Simulation summary

Q: What does r²SCAN give for YCuGa2 (space group Cmcm)?
A: The interband ε_2 at 0.5 eV is 48, the interband ε_2 at 0.75 eV is 31, the interband ε_2 at 1 eV is 20, the interband ε_2 at 1.25 eV is 18, the interband ε_2 at 1.5 eV is 14 and the interband ε_2 at 2 eV is 12.

Task: estimate the r²SCAN result for BaAgZnIn2 (space group Imm2).
Answer: interband ε_2 at 3 eV 9.0 and interband ε_2 at 5 eV 5.1

Q: What does r²SCAN give for Cu5InGe (space group P4/mmm)?
A: The interband ε_2 at 0.5 eV is 43, the interband ε_2 at 0.75 eV is 27, the interband ε_2 at 1 eV is 14, the interband ε_2 at 1.25 eV is 10, the interband ε_2 at 1.5 eV is 10 and the interband ε_2 at 2 eV is 7.8.

Q: What does r²SCAN give for Sc2TaC3 (space group C2/m)?
A: The interband ε_2 at 3 eV is 9.6 and the interband ε_2 at 5 eV is 7.6.

Task: estimate the r²SCAN result for Pt2Mo-type MoNi2 (space group Immm).
Answer: interband ε_2 at 3 eV 27 and interband ε_2 at 5 eV 8.9

Q: What does r²SCAN give for CoIn (space group P6/mmm)?
A: The interband ε_2 at 0.5 eV is 32, the interband ε_2 at 0.75 eV is 22, the interband ε_2 at 1 eV is 28, the interband ε_2 at 1.25 eV is 33, the interband ε_2 at 1.5 eV is 28 and the interband ε_2 at 2 eV is 18.

Task: estimate the r²SCAN result for CaPd2GaGe (space group P4/nmm).
Answer: interband ε_2 at 0.5 eV 88, interband ε_2 at 0.75 eV 45, interband ε_2 at 1 eV 25, interband ε_2 at 1.25 eV 19, interband ε_2 at 1.5 eV 18 and interband ε_2 at 2 eV 8.6

Q: What does r²SCAN give for Fe4Pt (space group I4/m)?
A: The interband ε_2 at 3 eV is 13 and the interband ε_2 at 5 eV is 6.2.